Q: What does HSE give for a neutral Bi vacancy in BiSbTe [Pnma] (24-atom cell, from the pure elements) (remark: doubtful: it includes the strain energy of another functional's geometry)?
A: The formation energy is 1.4 eV.

Task: estimate the optB86b-vdW result for a neutral Pd vacancy in Ti4PdS8 [F-43m] (52-atom cell, from the pure elements) (remark: doubtful: it includes the strain energy of another functional's geometry).
Answer: formation energy 0.1 eV

Q: What does GGA-PBEsol give for a neutral Cs vacancy in CsRbAgSb [P21/m] (32-atom cell, from the pure elements)?
A: The formation energy is 1.6 eV.

Task: estimate the GGA-PBEsol result for the neutral Sn vacancy in InSnI3 [No. 148] (30-atom cell, from the pure elements).
Answer: formation energy 0.9 eV

Q: What does SevenNet-l3i5 (machine-learned potential) give for a neutral P antisite on the Ga site (site 1 of 4) in ordered In0.25Ga0.75P0.75As0.25 [No. 8] (32-atom cell, from the pure elements)?
A: The formation energy is 1.8 eV.

Q: What does MACE-MPA-0 (machine-learned potential) give for the neutral Sb vacancy (5-fold site) in Ca2Rh4InSb3 [No. 115] (30-atom cell, from the pure elements)?
A: The formation energy is 3.3 eV.

Q: What does N12 give for a neutral H interstitial in SrPdF6 [R-3] (32-atom cell, from the pure elements) (remark: doubtful: it includes the strain energy of another functional's geometry)?
A: The formation energy is -0.9 eV.

Q: What does HSE give for the neutral In vacancy in ordered In0.5Ga0.5MnO3 [No. 146] (40-atom cell, from the pure elements) (remark: doubtful: it includes the strain energy of another functional's geometry)?
A: The formation energy is 5.1 eV.

Task: estimate the HSE result for a neutral Ga antisite on the Mo site in Mo6PtGa [No. 200] (32-atom cell, from the pure elements) (remark: doubtful: it includes the strain energy of another functional's geometry).
Answer: formation energy 0.7 eV

Task: estimate the MACE-MPA-0 (machine-learned potential) result for the neutral O vacancy (site 6 of 8) in CaLa3Ti4O12 [No. 6] (40-atom cell, from the pure elements).
Answer: formation energy 6.3 eV

Task: estimate the r²SCAN result for neutral O in an interstitial position in RuPt [No. 123] (32-atom cell, Pt-rich).
Answer: formation energy 1.9 eV

Q: What does r²SCAN give for the neutral Sb vacancy in Fe5Sb4 [No. 87] (27-atom cell, Fe-rich)?
A: The formation energy is 1.6 eV.

Task: estimate the GGA-PBEsol result for the neutral Y vacancy in YRh4Ga2Al [No. 166] (32-atom cell, from the pure elements).
Answer: formation energy 2.9 eV

Q: What does HSE give for the neutral Ti vacancy (7-fold site) in Ti5Sn4 [No. 193] (36-atom cell, Ti-rich) (remark: doubtful: it includes the strain energy of another functional's geometry)?
A: The formation energy is 1.4 eV.

Task: estimate the HSE result for the neutral Bi vacancy in InBi [No. 87] (24-atom cell, In-rich) (remark: doubtful: it includes the strain energy of another functional's geometry).
Answer: formation energy 0.6 eV

Q: What does GGA-PBEsol give for neutral interstitial K in KBaVF6 [No. 156] (27-atom cell, from the pure elements)?
A: The formation energy is 1.6 eV.

Q: What does PET-MAD-S 1.6 (machine-learned potential) give for the neutral Sn vacancy in AgSn4 [No. 12] (30-atom cell, Sn-rich)?
A: The formation energy is 0.1 eV.

Q: What does PBEsol+D3 give for a neutral Ga antisite on the Sb site (site 4 of 7) in In3Ga2Al2Sb7 [No. 8] (42-atom cell, from the pure elements) (remark: doubtful: it includes the strain energy of another functional's geometry)?
A: The formation energy is 1.6 eV.

Task: estimate the r²SCAN result for the neutral Au vacancy in AuCu [No. 51] (32-atom cell, Cu-rich).
Answer: formation energy 1.1 eV

Task: estimate the HSE result for a neutral N interstitial in Cu4Te2S [P21/m] (28-atom cell, from the pure elements) (remark: doubtful: it includes the strain energy of another functional's geometry).
Answer: formation energy 2.4 eV

Task: estimate the AM05 result for the neutral Se vacancy (site 2 of 5) in ordered CdSe0.875Te0.125 [No. 6] (32-atom cell, from the pure elements) (remark: doubtful: it includes the strain energy of another functional's geometry).
Answer: formation energy 3.0 eV

Task: estimate the r2SCAN+rVV10 result for neutral interstitial La in LaNiO6At [No. 149] (27-atom cell, from the pure elements).
Answer: formation energy -4.7 eV

Task: estimate the r2SCAN+D3(BJ)-ATM result for neutral interstitial I in SrCuO6I [No. 149] (27-atom cell, from the pure elements).
Answer: formation energy 2.6 eV

Task: estimate the SCAN result for a neutral Au vacancy in ScNi4Au [F-43m] (24-atom cell, from the pure elements) (remark: doubtful: it includes the strain energy of another functional's geometry).
Answer: formation energy 2.5 eV

Q: What does r2SCAN+SOC give for a neutral As antisite on the Sc site in ScAsTe [No. 129] (24-atom cell, from the pure elements) (remark: doubtful: it includes the strain energy of another functional's geometry)?
A: The formation energy is 4.7 eV.

Q: What does MACE-MPA-0 (machine-learned potential) give for the neutral Nb vacancy in TiTaNb2Co8 [No. 115] (24-atom cell, from the pure elements)?
A: The formation energy is 2.8 eV.

Task: estimate the r2SCAN+SOC result for the neutral Ti vacancy (site 2 of 3) in Ti3Ta4SiC4 [No. 156] (48-atom cell, from the pure elements) (remark: doubtful: it includes the strain energy of another functional's geometry).
Answer: formation energy 4.6 eV

Q: What does GGA-PBEsol give for a neutral P antisite on the Ga site (site 2 of 4) in Ga4NP3 [No. 156] (32-atom cell, from the pure elements)?
A: The formation energy is 1.3 eV.

Q: What does HSE give for the neutral Ni vacancy (site 1 of 3) in ordered YNi2Ge1.5Si0.5 [No. 115] (30-atom cell, from the pure elements) (remark: doubtful: it includes the strain energy of another functional's geometry)?
A: The formation energy is 1.3 eV.

Task: estimate the HSE result for the neutral Nb vacancy (14-fold site) in Nb3Ru4Ga [No. 166] (32-atom cell, from the pure elements) (remark: doubtful: it includes the strain energy of another functional's geometry).
Answer: formation energy 0.9 eV

Task: estimate the PET-MAD-S 1.6 (machine-learned potential) result for the neutral Se vacancy (next to 1 Pb and 5 Sn) in PbSn4Se5 [No. 12] (30-atom cell, from the pure elements).
Answer: formation energy 2.0 eV

Task: estimate the optB86b-vdW result for a neutral Se-on-Te antisite (site 1 of 2) in La8Bi3Te4Se [R-3m] (32-atom cell, from the pure elements) (remark: doubtful: it includes the strain energy of another functional's geometry).
Answer: formation energy -0.3 eV